DFT results

Crystal; Case; Method; Remark; Result
wurtzite AlN co-doped with Zn (16.7% of cation sites) and Si (16.7% of cation sites); (0001) film at -3% biaxial strain, one quasi-random Al32Zn8Si8N48 cell, single domain; r2SCAN+rVV10; -; "clamped-ion contribution to the piezoelectric constant e33 -0.68 C/m²; internal-strain part of the piezoelectric stress constant e33 1.43 C/m²; clamped-ion elastic constant C33 558 GPa"
gas-phase reaction SeF2 + NH3 → SeF(NH2) + HF; -; PBE0-D3(BJ); "not checked against measurements; the barrier from the reactants' complex may be much higher"; "Δ‡H (one step, 298 K, from separated reactants) 79.5 kJ mol⁻¹; activation entropy at 298 K and 1 bar for a single step, relative to separated reactants -151 J/(mol K)"
reaction Si3H8* → SiH3SiH2* + SiH3* on Si-terminated C54-TiSi2(111) precovered with 8.8 Si per nm²; 1.36 nm² cell; rev-vdW-DF2; -; "d(Si–Si) at the saddle point for the bond being cleaved 2.59 Å; ν‡ (magnitude of the imaginary frequency, fixed slab) 151 1/cm; net adsorbate charge at the transition state from Bader analysis 0.16 e; zero-point energy correction to the forward activation energy -0.04 eV"
amorphous HfO2 surface with OH at an areal density of 6.7 nm⁻²; "N atom (bonded to 2 H and N; accepting an H bond from O, donating an H bond to O) of intact adsorbed N2H4, coverage 0.84 per nm²"; HSE06 ΔSCF on r2SCAN+rVV10 geometries; "its lab check passed, but had no case like this; one small patch, and a learned potential made the glass"; N 1s binding energy (referenced to the vacuum level of the adsorbate-free surface, calibrated to one measured line) 405.52 eV
the reaction cyclo[CCHCHCHCHCH]* → cyclo[CCCHCHCHCH]* + H* on Ru(10-15); -; harmonic transition-state theory on rev-vdW-DF2; this method missed its lab check on barriers; "log10 k_fwd (s⁻¹) at 200 °C 6.5; log10 k_fwd (s⁻¹) at 300 °C 7.7; log10 k_fwd (s⁻¹) at 400 °C 8.6; lg(k_rev/s⁻¹) at 300 °C, site-normalised, unit coverages 7.3"
Cl_i in a-In-Ga-Zn-O (In:Ga:Zn = 3:1:1); at a site where it rests at charge -1 as a chloride ion, with Cl bonded to In at 2.60 Å, In at 2.76 Å, In at 2.80 Å, In at 2.91 Å, Fermi level at the conduction band minimum, against ½Cl2; HSE06; "a learned potential made the glass; not checked against measurements; one site in one model"; charged-state formation energy (q = -1) -0.41 eV
Si(110), with one H on each top Si atom; reaction Si-H* + MoO2Cl2 → Si-MoO2Cl* + HCl, 1.25 nm² cell, gas at 10 Pa; transition-state theory on optB88-vdW//r2SCAN+rVV10; "r2SCAN+rVV10 missed its lab check on sticking probabilities; a higher saddle may lie on the way; a spin crossing wasn't calculated; from a constrained structure, not a true saddle; the product isn't quite the equation's; with estimated vibrations"; "log10 of the net turnover frequency in s⁻¹ at 150 °C, neglecting competing reactions -7.8; log10 of the net turnover frequency in s⁻¹ at 250 °C, neglecting competing reactions -6.4; log10 of the net turnover frequency in s⁻¹ at 350 °C, neglecting competing reactions -5.4; log10 of the net turnover frequency in s⁻¹ at 450 °C, neglecting competing reactions -4.7"
c-boron nitride; substitutional Co on the B site, charge -1, 3 unpaired electrons, no free-carrier scattering, 1e20 defects/cm³; r2SCAN + T-matrix and Boltzmann transport; "this method missed its lab check on dopants that give free carriers; the defect's scattering is probably a little low; leaves out scattering by the defect's spin or reorientation"; "mean phonon-defect scattering rate τ⁻¹ at a frequency of 3 THz 0.58 ns⁻¹; mean phonon-defect scattering rate τ⁻¹ at a frequency of 4 THz 2.6 ns⁻¹; mean phonon-defect scattering rate τ⁻¹ at a frequency of 6 THz 76 ns⁻¹; mean phonon-defect scattering rate τ⁻¹ at a frequency of 8 THz 400 ns⁻¹; mean phonon-defect scattering rate τ⁻¹ at a frequency of 12 THz 75 ns⁻¹; mean phonon-defect scattering rate τ⁻¹ at a frequency of 16 THz 110 ns⁻¹"
a-SiO2 slab with 4.1 surface OH per nm²; "tricarbonyl(trimethylenemethane)ruthenium adsorbed on a full inhibitor layer of trimethoxy(phenyl)silane (bound by SiPh(OMe)3 + H* → SiC8H11O2* + CH4O; 2.1 per nm²), less one molecule per cell,, 1.45 nm² cell"; transition-state theory on HSE06-D3(BJ)//r2SCAN+rVV10; "not checked against measurements; one patch of a glass that a learned potential made; the reference layer relaxed to a lower form; the slab has a lower form; with estimated vibrations"; "Arrhenius activation energy of molecular desorption at 250 °C 0.72 eV; decadic logarithm of the molecular desorption rate constant in s⁻¹ at 150 °C 8.9; decadic logarithm of the molecular desorption rate constant in s⁻¹ at 250 °C 10.6; decadic logarithm of the molecular desorption rate constant in s⁻¹ at 350 °C 11.7"
two-atom system of uncharged Li and Zn in free space; lowest electronic state found, positive if the Zn end is positive; scalar-relativistic r2SCAN; -; "electric dipole moment μ(r = 0.3 Å) 0.04 D; electric dipole moment μ(r = 0.35 Å) -0.12 D; electric dipole moment μ(r = 0.4 Å) -0.30 D; electric dipole moment μ(r = 0.45 Å) -0.53 D; electric dipole moment μ(r = 0.5 Å) -0.80 D; electric dipole moment μ(r = 0.6 Å) -3.78 D"
interstitial H near the interface of amorphous HfO2 on amorphous InGaZnO4; 1.9 Å into the amorphous InGaZnO4 from interface 1, bonded to 1 O at charge +1, bonded to 1 O at charge -1; HSE06; "one site in one model; one charge is only metastable; the H stays a proton, with its electrons on the stack's own atoms; a charge may be bound only by the small cell; its depth differs with its charge; this method missed its lab check; includes rebonding"; "vertical charge transition level above the VBM of amorphous InGaZnO4 (charge 0 → +1) 2.39 eV; reorganisation energy released in charge state +1 after vertical charge transition from 0 1.32 eV; mass-weighted displacement ΔQ between charge states +1 and 0 18.9 amu^½ Å"
amorphous InGaZnO_x (In/Ga/Zn molar ratio 2/2/1); O atom (bonded to 3 In and 1 Zn at 1.98 to 2.31 Å), defect-free, quenched sample 4; LAK on r2SCAN geometries; "such values missed their lab check; a learned potential made the glass"; nuclear quadrupole coupling constant C_Q of ¹⁷O 1.67 MHz